Calculated properties

DFT-HSE06 run on tetragonal ordered In0.125Ga0.875 (I4/mmm, no. 139) (remark: doubtful: the cell and its end members may not have kept one structure) finished: ΔE_mix vs. I4/mmm In and I4/mmm Ga = 25.76 meV atom⁻¹